Compound	Space group	Case	Method	Result
Sn0.762Cr0.238Se2	P-3m1, #164	disordered solid solution	r²SCAN+rVV10	average Sn–Se bond length 2.71 Å; average Cr–Se bond length 2.55 Å
BaYLaPdO5	P4/mbm, #127	disordered solid solution	r2SCAN	average Y–O bond length 2.44 Å; average La–O bond length 2.53 Å
Sr2V0.375Sn0.625O4	I4/mmm, #139	disordered solid solution	r²SCAN+U	average V–O bond length 1.95 Å; average Sn–O bond length 2.04 Å
NbN0.233S0.767	P-6m2, #187	disordered solid solution	r2SCAN	average Nb–N bond length 2.35 Å; average Nb–S bond length 2.51 Å
Ti1.5Zr0.5InN	P63/mmc	random alloy	r2SCAN	average Ti–N bond length 2.11 Å; average Zr–N bond length 2.23 Å
NbV0.5P0.5O5	Pnma, #62	disordered solid solution	r2SCAN	average V–O bond length 1.70 Å; average P–O bond length 1.53 Å
Gd2MoTiO7	I41/a	random alloy	r²SCAN+U	average Mo–O bond length 2.04 Å; average Ti–O bond length 1.97 Å
Nb0.75Ti2.25Se4	P63/m, #176	disordered solid solution	r2SCAN	average Nb–Se bond length 2.65 Å; average Ti–Se bond length 2.60 Å
ZnAlGaO4	Fd-3m, #227	disordered solid solution	r2SCAN	average Al–O bond length 1.92 Å; average Ga–O bond length 1.98 Å